We ran DFT (r2SCAN) on the barium yttrium tungsten oxide Ba2YWO6 in Fm-3m (remark: the magnetic order is undecided) and found that its largest local moment is 0.25 Bohr magnetons, its saturation magnetisation μ_0M_s is 0.00 T, its absolute DOS spin polarization at EF is 0.0 % and its energy by which FM order is favored over the best competing order is -10 meV per magnetic atom.

When the niobium nitride Nb3N4 in I-43d is calculated with DFT (r2SCAN), the crystal density is 8.04 g/cc, the energy relative to competing phases is 359 meV/atom, the atomisation energy per atom is 6.35 eV/atom and the density of states at the Fermi level is 0.75 per eV per atom.

We ran r²SCAN+rVV10 on the cesium gallium chromium fluoride CsGaCrF6 in P41 and found that its theoretical E_gap is 1.2 eV.

We ran r²SCAN+U on LiMg2NiO4 in P4/mmm and found that its E_f is -2.2 eV/atom.

When the silver gold bromide AgAuBr4 in C2/c is calculated with r²SCAN+rVV10, the average volume per atom is 28 Å3/atom.

We ran DFT (r2SCAN) on Ag3GeO4 in P-43n and found that its largest local moment is 0.16 Bohr magnetons, its saturation magnetisation μ_0M_s is 0.11 T, its absolute DOS spin polarization at EF is 79 % and its energy by which FM order is favored over the best competing order is 10 meV per magnetic atom.

When Na2Ag3O4 in C2/m is calculated with DFT (r2SCAN), the magnetic moment per atom is 0.0 μ_B/atom.

When the titanium vanadium chloride Ti2VCl6 in C2/m is calculated with r²SCAN+U+rVV10, the crystal density is 2.95 g/cc and the energy relative to competing phases is 1 meV/atom.